Relaxed structures from a DFT study of an N vacancy near the interface of Al2O3 on Al0.25Ga0.75N(0001)

They can include metastable forms and reference structures, such as a clean host or a free molecule. Learned potentials proposed many of the starting structures, and made any amorphous part.

A periodic cell (Al71Ga56H4N74O79, charge -2, net moment 1 μB), relaxed in r2SCAN:
284
Lattice="11.4785 0 0 -0.4415 11.47 0 -0.3357 -0.4538 23.5157" pbc="T T T"
N 3.472 0.891 0.008
N 2.53 4.003 0.141
N 10.95 4.796 0.141
N 0.798 10.105 0.07
N 0.329 1.704 0.232
N 8.676 2.45 0.189
N 4.716 6.286 0.205
N 6.92 8.621 0.183
N 6.534 0.174 0.313
N 1.735 7.08 0.293
N 10.049 7.88 0.315
N 3.945 9.33 0.268
N 9.106 10.952 0.341
Al 5.173 1.472 0.718
Ga 2.164 2.183 0.744
Ga 10.418 3.019 0.819
Ga 7.296 3.88 0.822
Ga 4.352 4.444 0.795
Ga 1.22 5.247 0.84
Ga 9.567 6.027 0.799
Ga 6.557 6.774 0.781
Ga 2.564 10.631 0.777
Ga 10.947 11.354 0.829
Al 8.268 0.761 0.918
Al 3.494 7.562 0.862
Ga 0.358 8.361 0.867
Ga 8.667 9.116 0.911
Al 5.666 9.852 0.877
N 5.117 1.302 2.639
N 2.127 2.153 2.716
N 9.68 6.049 2.741
N 6.548 6.789 2.732
N 3.41 7.527 2.745
N 2.541 10.643 2.734
N 8.239 0.644 2.779
N 10.424 2.955 2.759
N 4.4 4.415 2.752
N 1.262 5.272 2.784
N 0.412 8.302 2.805
N 8.734 9.086 2.825
N 5.662 9.871 2.761
N 10.946 11.363 2.771
Ga 7.876 5.31 3.17
Al 6.495 0.177 3.341
Al 3.427 0.913 3.336
Ga 5.898 3.059 3.297
Ga 4.796 6.23 3.341
Ga 3.874 9.342 3.347
Ga 0.312 1.71 3.366
Ga 2.604 3.947 3.35
Ga 10.932 4.721 3.381
Al 1.69 7.022 3.38
Ga 10.077 7.805 3.385
Ga 6.962 8.55 3.406
Ga 0.804 10.107 3.407
Ga 9.152 10.895 3.402
Ga 8.461 2.546 3.474
N 6.515 0.157 5.258
N 3.4 0.875 5.264
N 0.316 1.706 5.335
N 5.625 3.199 5.337
N 2.542 3.961 5.312
N 7.807 5.515 5.28
N 4.795 6.297 5.314
N 1.665 7.021 5.285
N 10.036 7.822 5.345
N 3.836 9.369 5.308
N 10.927 4.686 5.356
N 6.992 8.544 5.367
N 0.823 10.111 5.36
N 9.173 10.814 5.366
N 8.802 2.427 5.455
Ga 5.174 1.42 5.904
Ga 2.102 2.175 5.943
Ga 7.412 3.716 5.912
Ga 4.324 4.486 5.888
Ga 1.218 5.236 5.942
Ga 9.58 5.996 5.89
Al 6.544 6.771 5.88
Ga 3.436 7.559 5.907
Ga 0.344 8.308 5.936
Al 8.735 9.064 5.931
Ga 5.633 9.848 5.91
Al 2.55 10.615 5.926
Ga 11.384 -0.095 5.965
Ga 8.281 0.649 5.951
Al 10.51 2.938 5.97
N 6.535 6.792 7.793
N 8.755 9.08 7.837
N 2.567 10.592 7.835
N -0.057 -0.064 7.936
N 8.281 0.674 7.922
N 5.159 1.424 7.873
N 2.063 2.213 7.937
N 10.515 2.894 7.895
N 7.437 3.69 7.9
N 4.264 4.49 7.85
N 1.253 5.214 7.936
N 9.617 5.996 7.86
N 3.434 7.611 7.874
N 0.349 8.301 7.895
N 5.583 9.856 7.872
Ga 5.627 3.224 8.429
Ga 4.762 6.286 8.407
Ga 6.961 8.598 8.432
Ga 6.498 0.172 8.51
Ga 3.398 0.908 8.512
Al 8.75 2.433 8.45
Al 2.573 3.958 8.479
Ga 10.907 4.711 8.503
Ga 7.84 5.509 8.459
Ga 1.683 7.038 8.5
Ga 10.057 7.771 8.498
Al 3.857 9.363 8.47
Ga 0.808 10.081 8.534
Ga 9.195 10.865 8.506
Al 0.337 1.676 8.55
N 4.77 6.272 10.338
N 8.778 2.453 10.353
N 5.6 3.26 10.383
N 2.652 3.97 10.398
N 7.813 5.528 10.423
N 6.938 8.687 10.378
N 3.855 9.405 10.375
N 6.457 0.193 10.48
N 3.367 0.878 10.493
N 0.306 1.669 10.508
N 10.875 4.689 10.488
N 1.695 7.019 10.486
N 10.063 7.746 10.457
N 0.853 10.034 10.509
N 9.218 10.87 10.458
Ga 7.405 3.702 10.905
Ga 1.234 5.191 10.886
Ga 5.123 1.506 11.03
Al 10.457 2.921 11.041
Al 4.383 4.554 10.981
Ga 6.505 6.855 10.957
Ga 3.496 7.587 10.971
Ga 8.748 9.094 10.996
Al 5.596 9.896 10.991
Ga 8.281 0.673 11.063
Ga 2.086 2.22 11.067
Ga 0.34 8.246 11.14
Al 2.554 10.589 11.117
Ga -0.059 -0.195 11.185
Ga 9.538 5.998 11.174
H 8.308 0.673 12.599
O 1.17 4.987 12.722
O 6.597 7.332 12.73
O 5.339 9.897 12.735
O 7.335 3.363 12.751
O 4.737 4.759 12.75
O 3.873 7.474 12.78
O 9.066 8.953 12.824
O 4.732 2.021 12.86
O 10.407 2.971 12.874
O 2.592 10.779 12.918
O 1.873 2.421 12.993
O 9.003 6.103 13.016
O -0.245 10.718 12.993
O 0.234 7.872 13.052
Al 5.691 3.387 13.626
Al 8.156 7.64 13.557
Al 8.759 2.852 13.746
Al 0.516 3.56 13.665
Al 5.321 8.283 13.698
Al 3.989 6.027 13.802
Al 0.837 6.369 13.783
Al 4.172 10.73 13.836
Al 10.57 9.186 13.948
Al 3.317 2.174 13.996
Al 1.139 11.158 14.187
O 8.68 1.282 14.62
O -0.365 5.346 14.592
O 2.406 6.173 14.651
O 5.541 0.399 14.824
Al 9.334 5.702 14.805
O 6.964 8.56 14.755
O 4.144 3.546 14.854
O 5.102 6.768 14.92
O 4.244 9.301 14.869
O 3.091 0.7 15.006
O 0.433 0.81 15.044
O 9.605 7.606 14.986
O 6.679 2.916 15.091
O 9.02 3.951 15.053
O 0.749 9.655 15.125
O 9.469 10.198 15.113
Al 10.163 0.451 15.25
Al 7.04 1.09 15.441
O 0.873 3.358 15.396
O 7.519 5.85 15.528
Al 7.999 9.548 15.846
Al 6.508 7.235 16.017
Al 7.489 4.139 16.193
Al -0.108 4.747 16.328
Al 4.502 0.765 16.369
Al 2.358 6.363 16.42
O 7.262 11.015 16.414
Al 0.554 1.931 16.548
Al 4.351 3.87 16.604
Al 4.027 9.039 16.563
O 2.512 8.112 16.725
O 10.305 1.292 16.765
O 9.748 5.701 16.8
Al 0.985 9.123 16.778
O 0.735 6.163 16.858
Al 9.652 7.485 16.913
O 6.149 1.348 17.041
O 7.984 8.169 16.975
O 3.811 2.276 17.15
O 5.931 4.426 17.249
O 5.308 7.955 17.219
O 3.265 5.128 17.28
O 10.797 8.805 17.296
O 3.949 10.668 17.295
O -0.205 3.413 17.535
O 8.496 3.709 17.66
Al 7.164 0.305 17.942
Al 9.62 2.393 17.948
O 1.496 1.308 17.966
O 1.556 9.811 18.362
Al 9.083 5.26 18.544
O 8.495 1.12 18.644
O 9.725 7.139 18.843
Al 3.286 2.254 18.852
Al 5.055 7.598 18.946
Al 10.264 9.224 18.983
Al 1.513 -0.074 19.096
Al 5.885 4.567 19.097
O 5.89 10.73 19.093
O 2.093 3.608 19.176
O 3.727 8.744 19.247
O 8.664 10.036 19.193
Al 4.075 10.58 19.227
O -0.646 10.937 19.186
Al 0.273 3.394 19.335
Al 2.918 5.23 19.252
O 4.632 5.938 19.286
O 3.389 0.525 19.449
O 10.654 4.872 19.441
O 1.681 6.575 19.354
O 10.569 2.078 19.474
O 4.776 3.203 19.529
O 7.54 5.161 19.547
Al 1.934 8.378 19.536
Al 9.841 0.418 19.586
Al -0.191 6.583 19.694
Al 7.098 9.63 19.734
O 6.473 8.046 19.8
O 0.108 8.434 19.952
O 1.571 -0.339 21.01
O 6.716 2.008 21.165
O 0.542 3.567 21.212
O 3.042 5.04 21.172
O 3.963 10.533 21.189
O 9.278 0.56 21.304
O 5.798 4.705 21.347
O 3.345 2.202 21.372
Al 5.23 2.856 21.444
O 8.94 3.786 21.45
O 2.038 8.599 21.351
Al 7.606 5.102 21.491
O 10.799 6.289 21.451
O 8.034 6.921 21.533
O 7.223 9.711 21.496
Al 3.157 0.384 21.566
O 4.812 7.566 21.593
O 10.016 9.238 21.608
Al 0.463 9.538 21.647
Al 8.298 2.081 21.818
Al 2.229 3.565 21.784
Al 10.585 4.467 21.769
Al 6.62 8.02 21.767
Al 4.471 5.812 21.864
Al 3.66 8.927 21.926
Al 9.63 7.492 22.011
Al 8.733 10.429 22.047
H -0.032 1.239 22.726
H 6.253 -0.304 22.805
H 1.362 6.638 22.788
N 5.206 2.727 23.456
N 7.532 5.142 23.452

A periodic cell (Al71Ga56H4N74O79, charge -2, net moment 1 μB), relaxed in r2SCAN:
284
Lattice="11.4785 0 0 -0.4415 11.47 0 -0.3357 -0.4538 23.5157" pbc="T T T"
N 8.715 2.394 0.124
N 2.478 3.997 0.102
N 10.924 4.8 0.144
N 7.8 5.433 0.098
N 0.782 10.079 0.071
N 0.337 1.674 0.197
N 4.697 6.293 0.193
N 6.906 8.582 0.203
N 6.533 0.169 0.312
N 1.724 7.08 0.293
N 3.941 9.331 0.267
N 10.015 7.827 0.352
N 9.092 10.927 0.355
Al 5.157 1.467 0.699
Ga 2.161 2.176 0.725
Ga 4.285 4.457 0.727
Ga 10.446 2.999 0.771
Ga 7.179 3.625 0.79
Ga 1.196 5.253 0.832
Ga 6.536 6.729 0.826
Ga 2.55 10.623 0.773
Ga 10.939 11.339 0.825
Al 8.271 0.762 0.923
Ga 9.514 5.97 0.863
Al 3.482 7.571 0.862
Ga 0.333 8.342 0.875
Ga 8.65 9.094 0.93
Al 5.664 9.845 0.879
N 5.177 1.405 2.639
N 2.172 2.166 2.695
N 10.603 2.971 2.706
N 4.246 4.53 2.675
N 3.404 7.578 2.745
N 2.555 10.681 2.73
N 8.257 0.751 2.795
N 1.231 5.321 2.776
N 9.593 6.015 2.801
N 6.554 6.782 2.767
N 0.392 8.311 2.811
N 8.728 9.113 2.842
N 5.676 9.912 2.761
N 10.954 11.371 2.765
Ga 5.841 3.369 3.047
Al 6.516 0.236 3.331
Al 3.481 0.958 3.325
Ga 2.547 3.978 3.334
Ga 4.778 6.273 3.338
Ga 3.885 9.38 3.347
Ga 0.391 1.697 3.359
Ga 8.727 2.704 3.373
Ga 10.941 4.753 3.388
Al 1.691 7.052 3.381
Ga 10.052 7.8 3.395
Ga 6.959 8.564 3.413
Ga 0.814 10.12 3.402
Ga 9.15 10.935 3.404
Ga 7.824 5.262 3.461
N 6.54 0.187 5.245
N 5.699 3.228 5.204
N 3.43 0.904 5.252
N 0.343 1.724 5.329
N 2.568 3.98 5.299
N 4.813 6.324 5.314
N 1.681 7.043 5.285
N 3.854 9.395 5.307
N 8.831 2.459 5.401
N 10.951 4.709 5.365
N 7.844 5.584 5.44
N 10.056 7.848 5.354
N 7.001 8.576 5.376
N 0.846 10.135 5.355
N 9.192 10.839 5.365
Ga 4.373 4.492 5.84
Ga 8.306 0.689 5.925
Ga 5.212 1.473 5.851
Ga 2.128 2.196 5.936
Ga 7.444 3.736 5.904
Ga 1.247 5.255 5.945
Ga 9.633 6.035 5.944
Al 6.546 6.821 5.924
Ga 3.451 7.583 5.907
Ga 0.364 8.336 5.936
Al 8.749 9.09 5.934
Ga 5.649 9.887 5.906
Al 2.574 10.646 5.918
Ga -0.074 -0.074 5.961
Al 10.533 2.957 5.968
N 5.18 1.456 7.839
N 4.293 4.497 7.815
N 6.538 6.826 7.825
N 8.77 9.101 7.841
N 2.585 10.614 7.829
N -0.039 -0.046 7.932
N 8.301 0.7 7.907
N 2.081 2.232 7.93
N 10.532 2.91 7.89
N 7.455 3.701 7.893
N 1.276 5.231 7.937
N 9.651 6.02 7.898
N 3.447 7.63 7.874
N 0.366 8.323 7.896
N 5.598 9.885 7.869
Ga 5.648 3.242 8.427
Ga 7.856 5.528 8.448
Ga 4.769 6.297 8.405
Ga 6.974 8.63 8.44
Ga 6.514 0.203 8.492
Ga 3.424 0.931 8.496
Al 0.356 1.692 8.546
Al 8.767 2.451 8.452
Al 2.6 3.974 8.466
Ga 10.934 4.723 8.514
Ga 1.696 7.058 8.501
Ga 10.077 7.8 8.513
Al 3.873 9.384 8.466
Ga 0.828 10.102 8.533
Ga 9.21 10.889 8.5
N 4.776 6.279 10.336
N 8.791 2.47 10.352
N 5.613 3.275 10.38
N 2.669 3.983 10.39
N 7.825 5.54 10.417
N 6.951 8.706 10.384
N 3.868 9.419 10.372
N 6.47 0.211 10.469
N 3.383 0.892 10.481
N 0.32 1.683 10.504
N 10.892 4.698 10.495
N 1.706 7.032 10.488
N 10.076 7.766 10.467
N 0.867 10.048 10.509
N 9.23 10.887 10.455
Ga 7.417 3.718 10.908
Ga 1.251 5.201 10.888
Ga 6.516 6.867 10.946
Ga 5.136 1.52 11.026
Al 10.471 2.93 11.044
Al 4.395 4.564 10.985
Ga 3.508 7.6 10.966
Ga 8.76 9.112 11.001
Al 5.609 9.914 10.987
Ga 8.292 0.69 11.057
Ga 2.102 2.232 11.06
Ga 0.354 8.26 11.146
Al 2.568 10.605 11.111
Ga -0.045 -0.181 11.182
Ga 9.551 6.01 11.169
H 8.322 0.697 12.593
O 1.174 4.985 12.723
O 6.604 7.333 12.723
O 5.352 9.904 12.732
O 7.336 3.365 12.752
O 4.737 4.759 12.757
O 3.88 7.481 12.776
O 9.071 8.959 12.829
O 4.736 2.023 12.856
O 10.411 2.966 12.876
O 2.602 10.79 12.915
O 1.878 2.422 12.989
O 9.006 6.102 13.01
O -0.238 10.72 12.991
O 0.239 7.872 13.056
Al 5.691 3.385 13.63
Al 8.163 7.639 13.552
Al 8.76 2.842 13.744
Al 0.519 3.558 13.668
Al 5.332 8.284 13.691
Al 3.99 6.034 13.798
Al 0.834 6.365 13.784
Al 4.18 10.725 13.831
Al 10.578 9.19 13.947
Al 3.321 2.166 13.994
Al 1.141 11.162 14.191
O 8.674 1.273 14.623
O -0.37 5.336 14.588
O 2.408 6.168 14.646
O 5.527 0.402 14.825
Al 9.328 5.692 14.798
O 6.967 8.553 14.751
O 4.145 3.528 14.862
O 5.104 6.769 14.916
O 4.252 9.296 14.863
O 3.077 0.702 15.015
O 0.426 0.807 15.046
O 9.599 7.594 14.985
O 6.678 2.906 15.093
O 9.017 3.942 15.052
O 0.748 9.654 15.124
O 9.47 10.19 15.117
Al 10.158 0.444 15.251
Al 7.03 1.083 15.444
O 0.868 3.352 15.401
O 7.513 5.839 15.528
Al 7.998 9.539 15.844
Al 6.508 7.228 16.014
Al 7.482 4.129 16.192
Al -0.119 4.738 16.329
Al 4.487 0.758 16.377
Al 2.354 6.351 16.414
O 7.248 11 16.407
Al 0.545 1.925 16.554
Al 4.338 3.851 16.613
Al 4.029 9.024 16.554
O 2.513 8.099 16.713
O 10.296 1.278 16.77
O 9.739 5.69 16.808
O 0.729 6.156 16.845
Al 0.984 9.103 16.772
Al 9.645 7.47 16.907
O 6.138 1.333 17.047
O 7.98 8.16 16.972
O 3.796 2.263 17.173
O 5.308 7.943 17.222
O 5.92 4.412 17.25
O 3.256 5.118 17.281
O 10.797 8.781 17.29
O 3.948 10.65 17.289
O -0.224 3.402 17.535
O 8.481 3.695 17.661
Al 7.147 0.276 17.94
Al 9.599 2.377 17.946
O 1.478 1.302 17.983
O 1.55 9.786 18.357
O 8.479 1.096 18.636
Al 9.06 5.246 18.553
Al 3.25 2.234 18.879
O 9.71 7.143 18.852
Al 5.056 7.581 18.95
Al 10.25 9.192 18.974
Al 1.501 -0.1 19.09
Al 5.88 4.558 19.093
O 5.885 10.694 19.095
O 2.065 3.61 19.172
Al 2.899 5.223 19.243
O 3.723 8.722 19.247
O 8.653 10.008 19.188
Al 4.066 10.555 19.22
O -0.658 10.91 19.164
Al 0.245 3.385 19.332
O 4.62 5.923 19.289
O 1.661 6.566 19.348
O 3.374 0.486 19.429
O 10.633 4.87 19.437
O 10.541 2.062 19.474
O 4.763 3.196 19.537
Al 1.926 8.363 19.537
Al 9.83 0.384 19.565
O 7.527 5.136 19.564
Al -0.21 6.577 19.7
Al 7.093 9.594 19.74
O 6.486 8 19.808
O 0.098 8.428 19.962
O 1.548 -0.377 21.003
O 6.718 2.026 21.141
O 0.502 3.561 21.201
O 3.023 5.029 21.163
O 3.95 10.522 21.184
O 9.267 0.51 21.279
O 3.252 2.169 21.29
Al 5.202 2.841 21.398
O 5.779 4.701 21.366
O 2.033 8.573 21.354
O 8.927 3.775 21.462
O 10.779 6.28 21.456
O 7.216 9.664 21.506
Al 3.127 0.361 21.554
Al 7.569 5.026 21.556
O 7.99 6.824 21.628
O 4.798 7.561 21.587
O 9.986 9.184 21.631
Al 0.445 9.499 21.644
Al 2.189 3.552 21.749
Al 8.311 2.044 21.773
Al 10.564 4.467 21.776
Al 6.602 7.979 21.786
Al 4.448 5.809 21.855
Al 3.651 8.92 21.926
Al 9.596 7.447 22.049
Al 8.72 10.397 22.058
H -0.008 1.189 22.692
H 6.258 -0.316 22.804
H 1.357 6.647 22.789
N 5.098 2.695 23.348
N 3.123 0.421 23.513

A periodic cell (Al71Ga56H4N74O79, charge -1), relaxed in r2SCAN:
284
Lattice="11.4785 0 0 -0.4415 11.47 0 -0.3357 -0.4538 23.5157" pbc="T T T"
N 3.493 0.907 0.027
N 5.628 3.212 0.068
N 10.954 4.797 0.131
N 0.806 10.116 0.071
N 0.336 1.713 0.239
N 8.677 2.46 0.201
N 2.551 4.009 0.152
N 4.715 6.293 0.205
N 6.923 8.642 0.169
N 6.53 0.182 0.319
N 1.734 7.084 0.287
N 10.055 7.891 0.307
N 3.944 9.334 0.263
N 9.112 10.958 0.332
Al 5.187 1.485 0.752
Ga 2.172 2.189 0.75
Ga 10.425 3.025 0.817
Ga 7.383 3.932 0.779
Ga 4.363 4.459 0.818
Ga 1.225 5.25 0.831
Ga 9.588 6.045 0.78
Ga 6.544 6.812 0.754
Ga 2.57 10.64 0.776
Ga 10.952 11.359 0.824
Al 8.269 0.75 0.904
Al 3.488 7.57 0.855
Ga 0.364 8.37 0.859
Ga 8.669 9.122 0.898
Al 5.661 9.858 0.869
N 5.129 1.33 2.674
N 2.113 2.155 2.723
N 9.641 6.024 2.731
N 6.507 6.832 2.706
N 3.393 7.523 2.74
N 2.537 10.647 2.734
N 8.225 0.596 2.766
N 10.369 2.95 2.764
N 4.425 4.407 2.777
N 1.251 5.263 2.779
N 0.396 8.295 2.799
N 8.727 9.075 2.812
N 5.642 9.871 2.755
N 10.939 11.363 2.766
Ga 7.798 5.383 3.09
Al 3.417 0.915 3.347
Ga 4.774 6.242 3.345
Ga 3.859 9.336 3.349
Al 6.48 0.154 3.35
Ga 0.293 1.707 3.37
Ga 5.858 3.045 3.414
Ga 2.6 3.944 3.357
Ga 10.919 4.715 3.378
Al 1.676 7.017 3.379
Ga 10.063 7.791 3.378
Ga 6.952 8.57 3.401
Ga 0.797 10.103 3.404
Ga 9.158 10.87 3.401
Ga 8.444 2.431 3.459
N 7.789 5.474 5.195
N 6.506 0.145 5.261
N 3.389 0.867 5.269
N 0.303 1.699 5.331
N 2.532 3.954 5.312
N 10.916 4.677 5.344
N 4.784 6.288 5.309
N 1.655 7.012 5.279
N 10.022 7.808 5.333
N 3.827 9.361 5.305
N 8.783 2.422 5.414
N 5.606 3.18 5.379
N 6.985 8.531 5.356
N 0.812 10.101 5.354
N 9.164 10.806 5.36
Ga 5.157 1.391 5.931
Ga 2.089 2.168 5.948
Ga 7.402 3.703 5.925
Ga 4.304 4.485 5.903
Ga 1.205 5.23 5.943
Ga 9.563 5.981 5.867
Al 6.538 6.752 5.858
Ga 3.424 7.553 5.91
Ga 0.332 8.297 5.934
Al 8.727 9.054 5.929
Ga 5.624 9.831 5.915
Al 2.538 10.604 5.929
Ga 11.377 -0.105 5.967
Ga 8.272 0.636 5.956
Al 10.496 2.93 5.962
N 9.601 5.985 7.836
N 6.536 6.774 7.769
N 8.748 9.072 7.83
N 2.559 10.582 7.834
N -0.064 -0.072 7.931
N 8.275 0.67 7.916
N 5.151 1.41 7.885
N 2.053 2.206 7.935
N 10.501 2.884 7.881
N 7.433 3.681 7.894
N 4.256 4.481 7.853
N 1.242 5.205 7.93
N 3.428 7.601 7.87
N 0.34 8.291 7.889
N 5.578 9.844 7.87
Ga 5.619 3.214 8.434
Ga 4.761 6.28 8.405
Ga 6.957 8.583 8.428
Ga 6.494 0.16 8.517
Ga 3.385 0.897 8.521
Al 0.327 1.668 8.549
Al 8.744 2.424 8.461
Al 2.563 3.951 8.482
Ga 10.896 4.704 8.496
Ga 7.835 5.5 8.466
Ga 1.675 7.03 8.5
Ga 10.048 7.76 8.492
Al 3.849 9.354 8.473
Ga 0.8 10.071 8.536
Ga 9.19 10.856 8.507
N 4.769 6.267 10.331
N 8.774 2.445 10.354
N 5.598 3.253 10.381
N 2.647 3.965 10.396
N 7.809 5.522 10.421
N 10.058 7.737 10.448
N 6.934 8.676 10.371
N 3.85 9.398 10.374
N 6.456 0.185 10.482
N 3.361 0.872 10.496
N 0.3 1.665 10.503
N 10.87 4.684 10.479
N 1.691 7.014 10.481
N 0.847 10.028 10.507
N 9.212 10.863 10.455
Ga 7.402 3.696 10.909
Ga 1.229 5.186 10.885
Ga 5.12 1.499 11.032
Al 10.455 2.916 11.043
Al 4.381 4.55 10.979
Ga 6.501 6.848 10.962
Ga 3.493 7.58 10.972
Ga 8.744 9.085 10.994
Al 5.592 9.887 10.991
Ga 8.278 0.664 11.07
Ga 2.08 2.215 11.069
Ga 0.334 8.239 11.137
Al 2.549 10.582 11.119
Ga -0.064 -0.2 11.186
Ga 9.536 5.993 11.175
H 8.31 0.67 12.605
O 4.745 4.761 12.742
O 1.169 4.99 12.72
O 6.597 7.33 12.73
O 5.337 9.891 12.734
O 7.34 3.362 12.751
O 3.873 7.466 12.779
O 9.066 8.951 12.82
O 4.734 2.022 12.858
O 10.41 2.974 12.873
O 2.592 10.775 12.918
O 1.871 2.422 12.991
O 9.007 6.103 13.014
O 0.235 7.874 13.047
O -0.245 10.721 12.994
Al 5.695 3.39 13.621
Al 8.156 7.639 13.557
Al 8.766 2.855 13.746
Al 0.518 3.564 13.666
Al 5.319 8.279 13.699
Al 3.99 6.019 13.804
Al 0.842 6.374 13.781
Al 4.174 10.728 13.834
Al 10.571 9.186 13.947
Al 3.319 2.178 13.992
Al 1.142 11.157 14.186
O 8.689 1.287 14.624
O -0.358 5.351 14.595
O 2.407 6.175 14.656
O 5.55 0.396 14.819
O 4.142 3.561 14.84
Al 9.341 5.706 14.804
O 6.966 8.56 14.755
O 5.103 6.765 14.921
O 4.244 9.301 14.871
O 3.1 0.703 15.002
O 9.611 7.609 14.987
O 0.441 0.808 15.052
O 6.681 2.92 15.088
O 9.027 3.954 15.054
O 0.754 9.656 15.126
O 9.473 10.199 15.113
Al 10.169 0.452 15.256
Al 7.046 1.093 15.436
O 0.874 3.36 15.398
O 7.527 5.856 15.524
Al 8.002 9.55 15.845
Al 6.511 7.236 16.015
Al 7.499 4.144 16.185
Al -0.102 4.75 16.329
Al 4.513 0.767 16.357
Al 2.36 6.368 16.424
O 7.271 11.02 16.416
Al 0.562 1.934 16.55
Al 4.357 3.883 16.587
Al 4.029 9.045 16.564
O 2.514 8.117 16.739
O 10.315 1.293 16.775
O 9.755 5.702 16.804
Al 0.991 9.134 16.781
O 0.742 6.16 16.875
Al 9.657 7.488 16.914
O 6.155 1.354 17.036
O 7.99 8.174 16.978
O 3.822 2.285 17.127
O 5.936 4.437 17.235
O 5.31 7.959 17.219
O 3.272 5.132 17.287
O 10.804 8.808 17.302
O 3.95 10.677 17.299
O -0.196 3.419 17.544
O 8.499 3.715 17.664
Al 7.17 0.314 17.938
O 1.517 1.324 17.976
Al 9.625 2.4 17.951
O 1.565 9.827 18.37
Al 9.09 5.264 18.546
O 8.497 1.13 18.652
Al 3.288 2.258 18.815
O 9.732 7.128 18.847
Al 5.06 7.604 18.944
Al 10.278 9.238 18.983
Al 1.525 -0.06 19.108
Al 5.888 4.567 19.069
O 5.897 10.74 19.09
O 2.109 3.605 19.195
O 8.678 10.046 19.198
Al 4.083 10.592 19.226
O -0.632 10.949 19.201
Al 0.287 3.389 19.339
Al 2.927 5.234 19.251
O 4.644 5.941 19.296
O 3.736 8.753 19.257
O 1.69 6.578 19.36
O 3.403 0.552 19.473
O 10.574 2.083 19.479
O 4.786 3.207 19.522
O 10.656 4.863 19.472
Al 1.941 8.384 19.533
Al 9.848 0.425 19.587
O 7.536 5.16 19.551
Al -0.181 6.586 19.693
Al 7.106 9.64 19.724
O 6.478 8.056 19.799
O 0.115 8.44 19.951
O 1.59 -0.316 21.026
O 6.709 1.995 21.202
O 0.56 3.554 21.224
O 3.046 5.049 21.176
O 3.979 10.542 21.196
O 9.287 0.573 21.311
O 2.043 8.611 21.349
O 3.421 2.226 21.448
Al 5.243 2.872 21.444
O 5.799 4.698 21.378
O 8.936 3.788 21.456
Al 7.609 5.115 21.474
O 10.811 6.296 21.455
O 8.042 6.931 21.527
O 7.23 9.723 21.488
Al 3.188 0.399 21.573
O 4.82 7.571 21.595
O 10.028 9.248 21.609
Al 0.474 9.553 21.643
Al 10.594 4.469 21.742
Al 6.627 8.034 21.75
Al 8.305 2.081 21.814
Al 2.249 3.572 21.79
Al 4.473 5.82 21.859
Al 3.666 8.933 21.918
Al 9.64 7.502 21.999
Al 8.741 10.435 22.036
H -0.025 1.255 22.733
H 6.226 -0.288 22.809
H 1.359 6.64 22.782
N 7.543 5.178 23.443
